Calculated properties

compound; space group; system; method; remark; result
alpha-Al2O3; R-3c; Hf on Al's site next to interstitial O, charge 0, spin 1/2, about C1 symmetry, nucleus: O with 3 Al at 1.79 to 1.99 Å and 1 Hf at 2.00 Å, 3.77 Å from the atom with the most spin; DFT-HSE06; this charge is never the stable one; "isotropic ¹⁷O hyperfine coupling a -9.96 MHz; axial ¹⁷O hyperfine coupling b (A∥ = a + 2b) -6.24 MHz; quadrupole coupling eQVzz/h of ¹⁷O 2.58 MHz; field-gradient asymmetry η 0.16; net spin on the atom (in its Voronoi cell) 0.032 electrons; net s spin on the atom (in its PAW sphere) 0.001 electrons"
splitting of surface-bound NH into hydrogen and nitrogen adatoms on the (101̄5) face of ruthenium already carrying 8.9 NH per square nanometer; -; 1.35 nm² cell; optB88-vdW//rev-vdW-DF2; "not checked against measurements; the layer rearranges into a higher form than its reference, and a lower one may exist"; reaction energy (each species adsorbed separately) 0.04 eV
amorphous In-Zn-O with In:Zn = 2:1; -; In atom (bonded to 6 O at 2.07 to 2.27 Å), defect-free, quenched sample 5; r²SCAN with semicore states; "such values missed their lab check, which had only other elements; a learned potential made the glass"; quadrupole coupling C_Q of ¹¹⁵In -232 MHz
GaAs (gallium monoarsenide); -; pair made of S at the As position and Si at the As position (S(As)–Si(As)), charge 0; DFT-r2SCAN; -; "Bader charge of Ga (one atom 1.4 Å from the defect's centre) 0.54 e; Bader charge of Ga (mean over 2 atoms 3.1 Å from the defect's centre) 0.49 e; Bader charge of Ga (mean over 2 atoms 3.2 Å from the defect's centre) 0.75 e; Bader charge of As (mean over 2 atoms 3.4 Å from the defect's centre) -0.66 e; Bader charge of Ga (one atom 4.2 Å from the defect's centre) 0.50 e; Bader charge of Ga (one atom 4.3 Å from the defect's centre) 0.76 e"
ZnTe (zinc telluride); -; Si at the Te position (Si(Te)), charge -2; DFT-HSE06; its small supercell probably lowers the symmetry; "distance from Si to Zn (the 4 nearest Zn) 2.34 Å; stretching force constant between Si and Zn (the 4 nearest Zn) 7.2 eV/Å²"
cleavage of Si-O in Si(CH₂CH₂CF₃)(OH)₂-OSiH₃(aq) under acid hydrolysis by H₃O⁺, cluster model of a low-k dielectric film or silane monolayer; -; 3 further explicit waters, etchant at 1 mol/L, associative path; ωB97M-V/SMD//B3LYP-D4; "this method missed its lab check; probably too high, as the hydronium must stay beside the bond"; "Gibbs energy barrier at 25 °C (largest rise from the reactants or any minimum reached first) 97.2 kJ/mol; log10 of the Eyring rate per bond in s⁻¹ (25 °C, 1 mol/L of etchant) -4.2; log10 of the second-order Eyring rate constant per bond in L mol⁻¹ s⁻¹ (25 °C, dilute limit) -4.2"
reaction Ti(CH3)Cl3* → TiCl3* + CH3* on Si-terminated C54-TiSi2(111) precovered with 8.8 CH3 per nm²; -; 1.36 nm² cell; RPBE//rev-vdW-DF2; "the surface itself rearranges; an adsorbed state may be short-lived; it may split as it lands; the layer rearranges into a higher form than its reference, and a lower one may exist; may include a further rebuilding of the surface; only an estimate, as no saddle converged; the reactant is unbound in this method, so this means little"; activation barrier from the adsorbed reactant 3.48 eV
hydroxylated monoclinic HfO2(-111), with 2.3 terminal OH and 2.3 bridging OH per nm², then modified (added HF: 0.8 per nm²); -; recoil ejection of F from the surface, kick along the outward normal to the F atom, which has 1 F-Hf bond to the surface and lies 0.16 Å below the highest atom, 1.31 nm² cell at 0 K, one trajectory after a recoil of 8.036 eV; r²SCAN molecular dynamics; -; "gain in potential energy (at 6.12 fs) 1.17 eV; gain in potential energy (at 12.89 fs) 2.50 eV; gain in potential energy (at 19.12 fs) 3.32 eV; gain in potential energy (at 27.3 fs) 4.07 eV; gain in potential energy (at 36.16 fs) 4.61 eV; gain in potential energy (at 43.66 fs) 4.92 eV"